Calculated properties

formula  space group  system  functional  remark  result
HfTi2SbN2  P63/mmc  -  r²SCAN  -  shear modulus 66 GPa; Young's modulus 178 GPa
rhombohedral YHf2ZrN4  R-3m  -  r²SCAN  -  theoretical band gap 0.0 eV
cubic HgNbO3  Pm-3m  -  r²SCAN  -  magnetic moment 0.0 μB per atom
orthorhombic NaPdIn2Pb2  Cmcm  -  r²SCAN  -  bulk modulus 49 GPa
orthorhombic Na2Sb2HTe2O12F  Imm2  -  the study of doping limits (r²SCAN, against HSE06's band edges)  -  p-type doping limit above the valence-band top 2.14 eV; n-type doping limit below the conduction-band bottom -0.34 eV
tetragonal RhAuCd2  P4/mmm  -  r²SCAN  -  formation energy -0.2 eV per atom
monoclinic BiTa8V7O40  Cm  -  r²SCANh  -  formation energy -2.7 eV per atom
rhombohedral NaBiTe2  R-3m  -  r²SCAN  -  shear modulus 18 GPa; Young's modulus 45 GPa
orthorhombic HgSiI2  Pmma  (100) face  r²SCAN+rVV10  -  ionization energy 5.5 eV
KRh4Ga2Bi2  P4/mmm  (001) surface  r²SCAN  -  surface energy 0.3 J/m²
rhombohedral MgNi2O3  R3m  V_Ni (q = 0) center  r²SCAN+U  -  change of the net moment by a vacancy 0.00 μB
CaBi7V8O32  P1  -  HSE  -  theoretical band gap with spin-orbit coupling 1.25 eV
triclinic In17RuWMo2O36  P1  -  r²SCAN  -  largest atomic moment 2.12 μB; magnetisation 0.08 T
orthorhombic K2H2C(CO3)  Cmcm  -  r²SCAN+rVV10  -  volume 14 Å³ per atom
trigonal YMgAgAs2  P3m1  -  r²SCAN+rVV10  -  formation energy -1.0 eV per atom
monoclinic Li4CdGe2Te2Se5  Cc  -  HSE  -  theoretical band gap 2.5 eV
Y3Sc2Sn3  P63/mcm  (0001) surface  r²SCAN  on (0001), C next to Sc, H to Sc and Y  energy of CH4's fragments side by side in r2SCAN -0.58 eV
triclinic TlSrPb3V3O12  P-1  -  r²SCAN  -  theoretical band gap 2.9 eV
orthorhombic MnTiO4  Cmmm  -  HSE  -  theoretical least direct gap 1.80 eV; density 4.75 g/cm³; energy above competing phases 26 meV/atom
orthorhombic ZnSn2O5  Cmcm  (110) face  r²SCAN  -  surface energy 0.9 J/m²
BaSn2TeSe2  P-3m1  -  r²SCAN+rVV10  -  volume 32 Å³ per atom
monoclinic CuGaSi2O6  C2/c  -  the study of doping limits (r²SCAN, against HSE06's band edges)  -  n-type doping limit below the conduction-band bottom 3.16 eV
chalcopyrite CuGaTe2  -  (111) face  r²SCAN  may be polar  surface energy 0.5 J/m²
tetragonal Nb8N9  I-4m2  -  r²SCAN  -  magnetic moment 0.0 μB per atom